{"formula": "CeYSb2", "sg": "R-3m, No. 166", "xc": "PBEsol", "Hubbard-I promotion energy of an f electron into empty conduction states [eV]": 2.4}
{"formula": "Na2Dy2Cu4Sc2S9(101) slab", "sg": "C2/m, No. 12", "xc": "r2SCAN", "specific surface energy [J/m2]": 0.62}